1. cubic ScIn [Pm-3m]: r²SCAN crystal binding energy relative to isolated atoms 3.72 eV/atom
2. LiIn2AlS5 [P21]: GGA-PBE crystal binding energy relative to isolated atoms 3.64 eV/atom
3. RuSi2BP5 [P1]: GGA-PBE crystal binding energy relative to isolated atoms 4.76 eV/atom
4. monazite-type CaSO4 [P21/c]: r²SCAN crystal binding energy relative to isolated atoms 5.10 eV/atom [experimental value: CaSO4 (Cmcm): cohesive energy 2887.8 kJ/mol (298 K, standard enthalpy of atomisation)]
5. tetragonal K3RuO5 [I4/mcm]: r²SCAN crystal binding energy relative to isolated atoms 3.85 eV/atom
6. rhombohedral Zr2PtAl3 [R-3m]: r²SCAN crystal binding energy relative to isolated atoms 5.53 eV/atom
7. Ba13O [R-3]: r²SCAN crystal binding energy relative to isolated atoms 2.41 eV/atom
8. triclinic FeC4N3 [P-1]: r2SCAN+rVV10 crystal binding energy relative to isolated atoms 5.78 eV/atom
9. Mg2CdAs2 [Pm]: r2SCAN+rVV10 crystal binding energy relative to isolated atoms 2.74 eV/atom
10. orthorhombic Ca4LaSbTe4 [Cmcm]: r²SCAN crystal binding energy relative to isolated atoms 4.21 eV/atom
11. monoclinic Rh2SbTe2 [C2/m]: r2SCAN+rVV10 crystal binding energy relative to isolated atoms 4.34 eV/atom, N(EF) 0.34 per eV per atom
12. orthorhombic Na6CuPd2O6 [Immm]: r²SCAN crystal binding energy relative to isolated atoms 3.61 eV/atom
13. monoclinic Zr2AlSi [P21/m], no spin: r²SCAN crystal binding energy relative to isolated atoms 5.66 eV/atom, N(EF) 0.45 per eV per atom
14. tetragonal NiIr [P4/mmm]: r²SCAN crystal binding energy relative to isolated atoms 5.83 eV/atom
15. rhombohedral MgCrV2O6 [R3]: r²SCAN crystal binding energy relative to isolated atoms 5.82 eV/atom
16. triclinic Bi8B27O36F9 [P1], no spin: r2SCAN+rVV10 crystal binding energy relative to isolated atoms 6.11 eV/atom
17. rhombohedral Ca2Ag9Al8 [R-3m]: r²SCAN crystal binding energy relative to isolated atoms 3.28 eV/atom, N(EF) 0.35 per eV per atom
18. triclinic CsTl4F5 [P-1]: r²SCAN crystal binding energy relative to isolated atoms 3.38 eV/atom
19. BeB2O4 [Cc], no spin: r²SCAN crystal binding energy relative to isolated atoms 6.61 eV/atom
20. rhombohedral LiOsO3 [R-3]: r²SCAN crystal binding energy relative to isolated atoms 5.06 eV/atom
21. KNi2F6 [P-31m]: r2SCAN+rVV10 crystal binding energy relative to isolated atoms 4.12 eV/atom
22. hexagonal LiNiN [P-6m2]: r²SCAN crystal binding energy relative to isolated atoms 3.75 eV/atom